Computed values

## monoclinic hafnium oxide, C at an interstitial site (Cᵢ)
r²SCAN results
Bader charge of the C atom (defect charge -2): -0.97 e